Formula  Space group  Case  Method  Result  observed
ScInGa2O6  Cm  -  SevenNet-0+D3(BJ) (machine-learned potential)  polycrystalline shear modulus in the Voigt-Reuss-Hill approximation 34.91 GPa; Hill Young's modulus EH 95.31 GPa; Hill-averaged Poisson ratio 0.365; isotropic aggregate VP 5.520 km s⁻¹; transverse elastic wave velocity in the polycrystal 2.545 km s⁻¹; θD^el 371.1 K  -
Au₄GeSiSb₄  Amm2, no. 38  -  MACE-MPA-0 (machine-learned potential)  polycrystalline shear modulus in the Voigt-Reuss-Hill approximation 8.97 GPa; Hill Young's modulus EH 25.37 GPa  -
Ba₃GeTe₄  Pm3̄m, no. 221  -  MACE-MPA-0 (machine-learned potential)  polycrystalline shear modulus in the Voigt-Reuss-Hill approximation 16.55 GPa; Hill Young's modulus EH 41.35 GPa; single-crystal elastic constant C11 72.50 GPa; single-crystal elastic constant C12 4.91 GPa; single-crystal elastic constant C44 9.81 GPa  -
KInSn  F4̄3m, no. 216  -  PBEsol  polycrystalline shear modulus in the Voigt-Reuss-Hill approximation 14.68 GPa; Hill Young's modulus EH 37.04 GPa; single-crystal elastic constant C11 52.63 GPa; single-crystal elastic constant C12 12.56 GPa; single-crystal elastic constant C44 11.90 GPa; Hill-averaged Poisson ratio 0.262  -
HgCdSTe  P4̄m2, no. 115  -  Stillinger-Weber (force field)  polycrystalline shear modulus in the Voigt-Reuss-Hill approximation 21.07 GPa; Hill Young's modulus EH 55.41 GPa; single-crystal elastic constant C11 73.57 GPa; single-crystal elastic constant C12 31.83 GPa; single-crystal elastic constant C13 41.09 GPa; single-crystal elastic constant C33 75.93 GPa  -
zinc blende SiSn  -  -  PBEsol  polycrystalline shear modulus in the Voigt-Reuss-Hill approximation 38.56 GPa; Hill Young's modulus EH 95.74 GPa; single-crystal elastic constant C11 98.39 GPa; single-crystal elastic constant C12 43.42 GPa; single-crystal elastic constant C44 48.38 GPa  -
Cd₃Hg₂Te₅  R3m, no. 160  -  MACE-MPA-0 (machine-learned potential)  polycrystalline shear modulus in the Voigt-Reuss-Hill approximation 12.79 GPa; Hill Young's modulus EH 34.14 GPa; Hill-averaged Poisson ratio 0.335; isotropic aggregate VP 2.886 km s⁻¹; transverse elastic wave velocity in the polycrystal 1.437 km s⁻¹; θD^el 144.2 K  -
CoPtAl2  Imm2  -  MACE-MPA-0 (machine-learned potential)  polycrystalline shear modulus in the Voigt-Reuss-Hill approximation 55.78 GPa; Hill Young's modulus EH 152.6 GPa; Hill-averaged Poisson ratio 0.367; isotropic aggregate VP 5.234 km s⁻¹; transverse elastic wave velocity in the polycrystal 2.396 km s⁻¹; θD^el 340.5 K  -
Sc₃In₃GaN₇  R3m, no. 160  -  PET-OMAD-S (machine-learned potential)  polycrystalline shear modulus in the Voigt-Reuss-Hill approximation 111.4 GPa; Hill Young's modulus EH 279.5 GPa; single-crystal elastic constant C11 351.7 GPa; single-crystal elastic constant C12 129.2 GPa; single-crystal elastic constant C13 94.21 GPa; single-crystal elastic constant C33 369.4 GPa  -
Si₇Ge  P4̄3m, no. 215  -  LDA  polycrystalline shear modulus in the Voigt-Reuss-Hill approximation 60.47 GPa; Hill Young's modulus EH 148.2 GPa; single-crystal elastic constant C11 150.7 GPa; single-crystal elastic constant C12 59.70 GPa; single-crystal elastic constant C44 73.15 GPa  -
Ru₂CoNi  P2/m, no. 10  -  SevenNet-l3i5 (machine-learned potential)  polycrystalline shear modulus in the Voigt-Reuss-Hill approximation 70.03 GPa; Hill Young's modulus EH 190.5 GPa; Hill-averaged Poisson ratio 0.360; isotropic aggregate VP 5.530 km s⁻¹; transverse elastic wave velocity in the polycrystal 2.583 km s⁻¹; θD^el 371.6 K  -
Fe₂PtPd  P4/mmm, no. 123  -  MACE-MPA-0 (machine-learned potential)  polycrystalline shear modulus in the Voigt-Reuss-Hill approximation 78.46 GPa; Hill Young's modulus EH 205.5 GPa; single-crystal elastic constant C11 335.9 GPa; single-crystal elastic constant C12 87.84 GPa; single-crystal elastic constant C13 143.3 GPa; single-crystal elastic constant C33 215.8 GPa  -
Al₂PAs  P4̄m2, no. 115  -  LDA  polycrystalline shear modulus in the Voigt-Reuss-Hill approximation 45.98 GPa; Hill Young's modulus EH 116.1 GPa; single-crystal elastic constant C11 152.2 GPa; single-crystal elastic constant C12 32.20 GPa; single-crystal elastic constant C13 60.47 GPa  -
NaLiBi₂O₆  R3, no. 146  -  SevenNet-l3i5 (machine-learned potential)  polycrystalline shear modulus in the Voigt-Reuss-Hill approximation 20.73 GPa; Hill Young's modulus EH 54.98 GPa; single-crystal elastic constant C11 145.1 GPa; single-crystal elastic constant C12 73.23 GPa; single-crystal elastic constant C13 19.71 GPa; single-crystal elastic constant C33 50.54 GPa  -
Al₂TeSe  R3m, no. 160  -  PET-OMat-S+D3(BJ) (machine-learned potential)  polycrystalline shear modulus in the Voigt-Reuss-Hill approximation 16.71 GPa; Hill Young's modulus EH 41.69 GPa; single-crystal elastic constant C11 80.41 GPa; single-crystal elastic constant C12 21.83 GPa; single-crystal elastic constant C13 7.76 GPa; single-crystal elastic constant C33 36.07 GPa  -
Zn₄SSe₂Te  Amm2, no. 38  -  Stillinger-Weber (force field)  polycrystalline shear modulus in the Voigt-Reuss-Hill approximation 34.15 GPa; Hill Young's modulus EH 89.63 GPa; Hill-averaged Poisson ratio 0.312; isotropic aggregate VP 4.955 km s⁻¹; transverse elastic wave velocity in the polycrystal 2.589 km s⁻¹; θD^el 300.7 K  -
SnGe2Si3N8  C2  -  PBEsol  polycrystalline shear modulus in the Voigt-Reuss-Hill approximation 101.5 GPa; Hill Young's modulus EH 262.4 GPa; Hill-averaged Poisson ratio 0.293; theoretical Vickers hardness (Hv, empirical model) 15.32 GPa; isotropic aggregate VP 8.358 km s⁻¹  -
MnFeAl2  P4/mmm  -  PET-OMat-S (machine-learned potential)  polycrystalline shear modulus in the Voigt-Reuss-Hill approximation 44.20 GPa; Hill Young's modulus EH 120.1 GPa; single-crystal elastic constant C11 279.6 GPa; single-crystal elastic constant C12 58.71 GPa; single-crystal elastic constant C13 139.8 GPa; single-crystal elastic constant C33 132.7 GPa  -
V₂MnCoSb₂  R3m, no. 160  -  PBE  polycrystalline shear modulus in the Voigt-Reuss-Hill approximation 58.89 GPa; Hill Young's modulus EH 156.8 GPa; single-crystal elastic constant C11 226.9 GPa; single-crystal elastic constant C12 114.7 GPa; single-crystal elastic constant C13 119.8 GPa  -
Ta₂Nb₂TiWN₆  P6̄, no. 174  -  PET-OMat-S (machine-learned potential)  polycrystalline shear modulus in the Voigt-Reuss-Hill approximation 156.0 GPa; Hill Young's modulus EH 395.0 GPa; single-crystal elastic constant C11 468.8 GPa; single-crystal elastic constant C12 211.9 GPa; single-crystal elastic constant C13 149.6 GPa; single-crystal elastic constant C33 571.3 GPa  -
Sc₂InGaSe₆  R3, no. 146  -  SevenNet-0 (machine-learned potential)  polycrystalline shear modulus in the Voigt-Reuss-Hill approximation 14.98 GPa; Hill Young's modulus EH 41.54 GPa; single-crystal elastic constant C11 82.68 GPa; single-crystal elastic constant C12 53.97 GPa; single-crystal elastic constant C13 46.66 GPa; single-crystal elastic constant C33 89.10 GPa  -
cubic Laves phase LaAl2  Fd-3m  -  PBEsol  polycrystalline shear modulus in the Voigt-Reuss-Hill approximation 48.32 GPa; Hill Young's modulus EH 118.3 GPa; single-crystal elastic constant C11 145.9 GPa; single-crystal elastic constant C12 34.42 GPa; single-crystal elastic constant C44 43.92 GPa; Hill-averaged Poisson ratio 0.225  C11 = 144 GPa
Ba₂CaTi₃O₉  P4/mmm, no. 123  -  rigid-ion Morse (force field)  polycrystalline shear modulus in the Voigt-Reuss-Hill approximation 89.44 GPa; Hill Young's modulus EH 227.5 GPa; single-crystal elastic constant C11 240.1 GPa; single-crystal elastic constant C12 135.5 GPa; single-crystal elastic constant C13 127.0 GPa; single-crystal elastic constant C33 237.2 GPa  -
h-MgO  P63/mmc  -  PET-MAD-S 1.6 (machine-learned potential)  polycrystalline shear modulus in the Voigt-Reuss-Hill approximation 70.96 GPa; Hill Young's modulus EH 181.2 GPa; total energy with respect to the NaCl-type structure 60.19 meV atom⁻¹  MgO (Fm-3m): Young's modulus = 303.4 GPa (ceramic); MgO (periclase, Fm-3m): shear modulus = 131 GPa (298 K, isotropic aggregate (VRH))
SiGe  Pmm2, no. 25  -  GFN1-xTB (tight binding)  polycrystalline shear modulus in the Voigt-Reuss-Hill approximation 39.18 GPa; Hill Young's modulus EH 100.4 GPa  -
TiTaNbC3  P-3m1  P-3m1 order with 33% unlike pairs  SevenNet-0 (machine-learned potential)  polycrystalline shear modulus in the Voigt-Reuss-Hill approximation 131.5 GPa; Hill Young's modulus EH 341.0 GPa; single-crystal elastic constant C11 447.5 GPa; single-crystal elastic constant C12 181.5 GPa; single-crystal elastic constant C13 212.6 GPa; single-crystal elastic constant C33 404.5 GPa  -
Na6PBi  P-6m2  -  PET-MAD-S 1.6 (machine-learned potential)  polycrystalline shear modulus in the Voigt-Reuss-Hill approximation 10.20 GPa; Hill Young's modulus EH 26.41 GPa; single-crystal elastic constant C11 40.50 GPa; single-crystal elastic constant C12 22.01 GPa; single-crystal elastic constant C13 3.75 GPa; single-crystal elastic constant C33 53.24 GPa  -
Hf2Nb2TiC5  I4mm  -  PET-OMat-S (machine-learned potential)  polycrystalline shear modulus in the Voigt-Reuss-Hill approximation 177.8 GPa; Hill Young's modulus EH 432.2 GPa; single-crystal elastic constant C11 486.8 GPa; single-crystal elastic constant C12 162.7 GPa; single-crystal elastic constant C13 110.7 GPa; single-crystal elastic constant C33 534.9 GPa  -
OsSe₂  Pnnm, no. 58  -  LDA  polycrystalline shear modulus in the Voigt-Reuss-Hill approximation 103.1 GPa; Hill Young's modulus EH 257.5 GPa  -
Al₂PSb  P4̄m2, no. 115  -  MACE-MPA-0 (machine-learned potential)  polycrystalline shear modulus in the Voigt-Reuss-Hill approximation 34.45 GPa; Hill Young's modulus EH 89.13 GPa; single-crystal elastic constant C11 122.0 GPa; single-crystal elastic constant C12 38.55 GPa; single-crystal elastic constant C13 56.19 GPa; single-crystal elastic constant C33 102.2 GPa  -
wurtzite InP  P6₃mc, no. 186  -  MACE-MPA-0 (machine-learned potential)  polycrystalline shear modulus in the Voigt-Reuss-Hill approximation 28.24 GPa; Hill Young's modulus EH 74.00 GPa; single-crystal elastic constant C11 105.4 GPa; single-crystal elastic constant C12 55.41 GPa; single-crystal elastic constant C13 37.12 GPa; single-crystal elastic constant C33 115.7 GPa  InP (F-43m): Young's modulus = 95 GPa (polycrystal); InP (zincblende, F-43m): shear modulus = 36.5 GPa (isotropic polycrystal average)
Ni₃Cu₃Sb₂  P4̄m2, no. 115  -  MACE-MPA-0 (machine-learned potential)  polycrystalline shear modulus in the Voigt-Reuss-Hill approximation 44.72 GPa; Hill Young's modulus EH 120.4 GPa; single-crystal elastic constant C11 185.4 GPa; single-crystal elastic constant C12 102.8 GPa; single-crystal elastic constant C13 102.5 GPa; single-crystal elastic constant C33 188.9 GPa  -